Computed values

Formula & Case & Theory & Remark & Difference in gas-referenced transition-state energy between the covered and clean surfaces (covered − clean) [eV] \\
\hline
reaction Rh(Me-amd)(CO)2* → Rh(CO)2* + Me-amd* on Rh(111) precovered with 10.2 O per nm² & 1.57 nm² cell, Me-amd: N,N'-dimethylacetamidinate & RPBE//rev-vdW-DF2 & DFT didn't follow the whole path; it binds differently on the clean surface & 2.76 \\